Computed values

Q: What does DFT-r2SCAN give for orthorhombic In2PtSr (space group Cmcm, no. 63)?
A: The states at the Fermi level per eV per atom of its element (Sr 4d) is 0.34, the states at the Fermi level per eV per atom of its element (Pt 5d) is 0.18, the states at the Fermi level per eV per atom of its element (In 5s) is 0.056 and the states at the Fermi level per eV per atom of its element (In 5p) is 0.43.

Q: What does DFT-r2SCAN give for orthorhombic Ga2Sr2BaSi2 (space group Immm, no. 71)?
A: The states at the Fermi level per eV per atom of its element (Ba 5d) is 0.50, the states at the Fermi level per eV per atom of its element (Sr 4d) is 0.28, the states at the Fermi level per eV per atom of its element (Ga 4s) is 0.028, the states at the Fermi level per eV per atom of its element (Ga 4p) is 0.21 and the states at the Fermi level per eV per atom of its element (Si 3p) is 0.15.

Task: estimate the DFT-r2SCAN result for BaScO2F (space group P4/mmm).
Answer: energy above hull 75 meV/atom, cohesive energy 6.24 eV/atom and density 5.37 g/cm³

Task: estimate the r2SCAN+rVV10 result for monoclinic BiY6Se5 (space group C2/m, no. 12).
Answer: width of hyperbolic range 0.00 eV and mean interband ε2 from 800 to 2500 nm 21

Q: What does r2SCAN+rVV10 give for rhombohedral NbTi3S8 (space group R-3m, no. 166)?
A: The elastic constant (C11) is 155 GPa, the elastic constant (C12) is 33.2 GPa, the elastic constant (C13) is 11.0 GPa, the elastic constant (C33) is 42.0 GPa, the elastic constant (C44) is 5.2 GPa and the elastic constant (C14) is 0.6 GPa.

Q: What does DFT-r2SCAN give for orthorhombic PtNb14Ta (space group Cmmm, no. 65)?
A: The states at Fermi level with spin-orbit coupling is 1.04 per eV per atom and the cohesive energy with spin-orbit coupling is 6.47 eV/atom.

Q: What does r2SCAN+rVV10 give for orthorhombic MgSrBaTe3 (space group Pnma, no. 62)?
A: The distance to the next valence band is 0.00 eV.

Task: estimate the DFT-r2SCAN result for orthorhombic PtRhHf2 (space group Cmcm, no. 63).
Answer: absorption of a small sphere in water (400 to 700 nm) 15 μm²/μm³ and absorption of a small sphere in water (700 to 1350 nm) 5.2 μm²/μm³

Q: What does DFT-r2SCAN give for MnCoGe (space group P-62m)?
A: The mean Bader charge (Mn) is 0.73 e, the mean Bader charge (Co) is -0.15 e and the mean Bader charge (Ge) is -0.58 e.

Q: What does r2SCAN+U give for trigonal ScCo2La3O9 (space group P-3m1, no. 164)?
A: The mean Bader charge (La) is 2.15 e, the mean Bader charge (Co) is 1.53 e, the mean Bader charge (Sc) is 2.03 e and the mean Bader charge (O) is -1.28 e.

Q: What does r2SCAN+rVV10 give for monoclinic C10H8AgClN2 (space group C2/c, no. 15)?
A: The energy above hull is 236 meV/atom, the cohesive energy is 5.03 eV/atom and the density is 2.23 g/cm³.

Task: estimate the DFT-r2SCAN result for trigonal Al2InF9 (space group P321, no. 150).
Answer: electron density of states mass 0.73 m_e, effective density of conduction states at 300 K 1.6e+19 per cm³, distance to the next conduction band 4.26 eV, hole mass 6.2 m_e, hole density of states mass 9.3 m_e and effective density of valence states at 300 K 7.1e+20 per cm³